Simulation summary

When Ru2B3 (P63/mmc, hexagonal) is calculated with DFT (r2SCAN), the formation energy is -0.36 eV atom⁻¹.
When β-BiFeO3 (at 2 GPa) is calculated with DFT-PBEsol (remark: not the ground state), the net magnetic moment μ is 0.61 μ_B/atom. Measurements on BiFeO3 (perovskite) find a saturation moment per atom of 0.01 μB (in a saturating field, 5 K, weak ferromagnetism of canted antiferromagnet, epitaxial film, SQUID magnetometry).
When MnAu6Ag2 (C2/m) (+2.4% biaxial strain in the (100) plane) is calculated with DFT (r2SCAN), the density of states within about 0.2 eV of the Fermi energy is 0.285 states/eV per atom, the electron spin polarization in an energy window around EF is 0.94 %, the max. atomic spin moment ms is 4.420 Bohr magnetons, the energy relative to the unstrained structure is 9.622 meV/atom and the average in-plane normal stress (+ tensile, − compressive) is 3.740 GPa.
When Co3Pt5 (Cmmm, orthorhombic) (spins alternating (100) planes) is calculated with DFT-PBEsol, the net magnetic moment μ is 0.00 μ_B/atom.
We ran DFT-PBEsol on RuPt2Ni2Al5 (P4mm) and found that its V/N is 13.1 Å³/atom.
We ran DFT (r2SCAN) on Ti3CoPt2Si3 (P3m1, trigonal) and found that its V/N is 16.3 Å³/atom.
We ran MS-B86bl on Sc3AsSeS (Imm2, orthorhombic) (-1.5% biaxial strain in the (001) plane, other dimensions held) and found that its density of states within about 0.2 eV of the Fermi energy is 0.431 states/eV per atom, its energy relative to the unstrained structure is 7.167 meV/atom and its average in-plane normal stress (+ tensile, − compressive) is -3.351 GPa.
When MgTi2Pt4Zn (R-3m) is calculated with DFT (r2SCAN), the mass density is 13.12 g cm⁻³, the avg. NN distance rNN is 2.688 Å, the a-axis lattice constant is 4.420 Å, the cell parameter along the c axis is 21.68 Å and the average nearest-neighbor distance at the 8-coordinate Ti site is 2.708 Å.
When NiCuAl2 (Cmme, orthorhombic) (on the lattice of IrCuAl2) is calculated with DFT (LDA), the density of states within about 0.2 eV of the Fermi energy is 0.387 states/eV per atom.
When Ba3SrTa2O9 (P63/m, hexagonal) (+2.4% biaxial strain in the (0001) plane, other dimensions held) is calculated with DFT (r2SCAN), the electron band mass is 1.22 m₀.
We ran DFT-PBEsol on La2NiO4 (I4/mmm) and found that its net magnetic moment μ is 0.07 μ_B/atom.
When Au3Ni5 (I-4m2, tetragonal) (no spin) is calculated with HISS, the density of states within about 0.4 eV of the Fermi energy is 0.579 states/eV per atom.
When ZrB (Pnma, orthorhombic) is calculated with PET-MAD-S 1.6 (machine-learned potential), the V/N is 13.6 Å³/atom.
We ran WC on Mg2Ti2Ir2InAl (P-4m2, tetragonal) (+1% biaxial strain in the (001) plane, other dimensions held) (remark: doubtful) and found that its electron band mass is 1.71 m₀.
We ran DFT (r2SCAN) on VP4 (C2/c, monoclinic) (+1% biaxial strain in the (100) plane) and found that its maximum first-shell V–neighbour separation r_max is 2.435 Å and its εzz (z normal to the (100) plane) is -0.465 %.
When Ba3Bi2S7 (I4/mmm, tetragonal) is calculated with DFT (r2SCAN), the density of states within about 0.4 eV of the Fermi energy is 0.383 states/eV per atom.
When K2TiPoO6 (Fm-3m, cubic) is calculated with PET-MAD-S 1.6 (machine-learned potential), the longitudinal sound velocity vl (polycrystalline) is 7.241 km s⁻¹, the isotropic aggregate VS is 4.313 km s⁻¹ and the Debye temperature from elastic constants is 605.6 K.
When Zr2S3Se (Pm, monoclinic) is calculated with HSE06+D3(BJ) (remark: doubtful: it includes the strain energy of another functional's geometry), the formation energy is -1.76 eV atom⁻¹.
When K3In2Br5 (I4/mmm, tetragonal) (-3.6% biaxial strain in the (100) plane) is calculated with DFT (r2SCAN), the calculated VBM–CBM gap is 1.68 eV.
When S (P3221) (+4.5% biaxial strain in the (11-20) plane) is calculated with rev-vdW-DF2 (remark: doubtful: it relaxed to a cell whose proportions differ from the given one's by over 8%), the calculated minimum direct band gap is 1.445 eV.
We ran DFT (r2SCAN) on YPtSn (F-43m, cubic) and found that its V/N is 24.2 Å³/atom.
We ran DFT (r2SCAN) on Cs2PdS2 (Cmc21, orthorhombic) (-3.6% biaxial strain in the (100) plane, other dimensions held) and found that its average in-plane normal stress (+ tensile, − compressive) is -3.236 GPa.
We ran PET-OMat-S (machine-learned potential) on Pd5Hg (C2/m) and found that its formation energy is -0.08 eV atom⁻¹.
We ran MACE-MPA-0 (machine-learned potential) on Mg3Sn3Se2Te4 (C2/m) (+1% uniaxial strain along [001]) and found that its V/N is 28.4 Å³/atom.